According to r2SCAN, the (110) surface of PdNi₂Zn₃ in P4/mmm (film 7.8 angstroms in thickness) has an average nearest-neighbour interatomic distance of 2.466 angstrom, a film thickness (nucleus to nucleus) of 6.050 angstrom and a minimum atomic pair distance r_min of 2.385 angstrom.
At the r2SCAN level, the (101̄0) surface of Ca₃AgGa₃Sn₂ in P6̄2m (film 6.3 angstroms in thickness) shows an average nearest-neighbour interatomic distance of 2.867 angstrom, a film thickness (nucleus to nucleus) of 5.150 angstrom and a minimum atomic pair distance r_min of 2.705 angstrom.
At the r2SCAN level, the (010) surface of La₃Pd₂Sn₄ in C2/m (film 9.4 angstroms in thickness) shows an average nearest-neighbour interatomic distance of 2.823 angstrom, a film thickness (nucleus to nucleus) of 7.333 angstrom and a minimum atomic pair distance r_min of 2.625 angstrom.
According to r2SCAN, the (101) surface of Ti4VGa3 in I4/mcm (11.0 Å film) (remark: doubtful) has an average nearest-neighbour interatomic distance of 2.596 angstrom, a film thickness (nucleus to nucleus) of 9.946 angstrom and a minimum atomic pair distance r_min of 2.428 angstrom.
At the r2SCAN level, the (110) surface of Ta₃Nb₂W₅ in P2/m (film 9.5 angstroms in thickness) shows an average nearest-neighbour interatomic distance of 2.676 angstrom, a film thickness (nucleus to nucleus) of 8.749 angstrom and a minimum atomic pair distance r_min of 2.483 angstrom.
According to r2SCAN, the (101̄0) surface of RuRh₂Ga₃ in P3̄m1 (film 11.0 angstroms in thickness) has an average nearest-neighbour interatomic distance of 2.528 angstrom, a film thickness (nucleus to nucleus) of 9.730 angstrom and a minimum atomic pair distance r_min of 2.453 angstrom.
According to PBEsol, the (112̄0) surface of hexagonal gadolinium oxysulfide in P3̄m1 (film 3.8 angstroms in thickness) has an average nearest-neighbour interatomic distance of 2.237 angstrom, a film thickness (nucleus to nucleus) of 2.059 angstrom and a minimum atomic pair distance r_min of 2.104 angstrom.
According to r²SCAN+D3(BJ), a sheet of ZrSnSe4 in P2/m (2 layers) has an average nearest-neighbour interatomic distance of 2.686 angstrom, a thickness t measured between outermost atomic centres of 9.376 angstrom and an average interlayer spacing of 6.220 angstrom.
According to r2SCAN, the (110) surface of MgZrIrIn in F-43m (4.6 Å film) has an average nearest-neighbour interatomic distance of 2.758 angstrom, a film thickness (nucleus to nucleus) of 4.412 angstrom and a minimum atomic pair distance r_min of 2.643 angstrom.
According to r2SCAN, the (100) surface of ZrNiSi in I4/mmm (film 11.1 angstroms in thickness) has an average nearest-neighbour interatomic distance of 2.463 angstrom, a film thickness (nucleus to nucleus) of 9.434 angstrom and a minimum atomic pair distance r_min of 2.307 angstrom.
At the r2SCAN level, the (010) surface of TiMo₁₁ in Cmmm (film 19.9 angstroms in thickness) shows an average nearest-neighbour interatomic distance of 2.686 angstrom, a film thickness (nucleus to nucleus) of 17.71 angstrom and a minimum atomic pair distance r_min of 2.616 angstrom.
According to r2SCAN, the (100) surface of Y5Bi4Se in I4/m (14.5 Å film) has an average nearest-neighbour interatomic distance of 3.002 angstrom, a film thickness (nucleus to nucleus) of 14.30 angstrom and a minimum atomic pair distance r_min of 2.963 angstrom.
According to HSE06, the (001) surface of RbSnCl₃ (rubidium tin trichloride) in P2₁/m (film 7.8 angstroms in thickness) has an average nearest-neighbour interatomic distance of 2.682 angstrom, a film thickness (nucleus to nucleus) of 6.487 angstrom and a minimum atomic pair distance r_min of 2.504 angstrom.
At the r2SCAN level, the (100) surface of Y₄SiGeS₂ in I4̄m2 (film 8.5 angstroms in thickness) shows an average nearest-neighbour interatomic distance of 2.804 angstrom, a film thickness (nucleus to nucleus) of 5.864 angstrom and a minimum atomic pair distance r_min of 2.748 angstrom.
At the r2SCAN level, the (010) surface of Pd₃Au₄Cu in C2/m (film 4.0 angstroms in thickness) shows an average nearest-neighbour interatomic distance of 2.688 angstrom, a film thickness (nucleus to nucleus) of 2.103 angstrom and a minimum atomic pair distance r_min of 2.632 angstrom.
At the r2SCAN level, the (110) surface of ThIrBi in F4̄3m (film 7.2 angstroms in thickness) shows an average nearest-neighbour interatomic distance of 2.847 angstrom, a film thickness (nucleus to nucleus) of 5.170 angstrom and a minimum atomic pair distance r_min of 2.706 angstrom.